Calculated properties

compound	space group	theory	result
IrPt2Rh5	I4/mmm	r2SCAN meta-GGA	states at the Fermi level per eV per atom of its element (Rh 4d) 1.22; states at the Fermi level per eV per atom of its element (Ir 5d) 1.15; states at the Fermi level per eV per atom of its element (Pt 5d) 0.88
Sc3Ir4Zn	R-3m	r2SCAN meta-GGA	plasma frequency 5.82 eV; rms Fermi velocity 7.88 ×10⁵ m/s; resistivity times mean free path 11.9 ×10⁻¹⁶ Ω m²; lowest plasma frequency 5.73 eV; highest plasma frequency 5.99 eV; resistivity times mean free path along best axis 11.3 ×10⁻¹⁶ Ω m²